r²SCAN run on (100)-oriented tetragonal Ag7Al surface (I4/mmm, #139), d_slab = 4.0 Å finished: surface energy = 1.0 J/m2
r2SCAN+D3(BJ) run on trigonal NbSn4S8Se2 (P-3m1, #164), Bi_{Se} defect, 1/6 substitution (remark: doubtful: the cells may differ in a second way, such as a distortion that only some of them made, so their differences needn't come from the stated change) finished: density of states within about 0.4 eV of the Fermi level = 0.167 states/eV per atom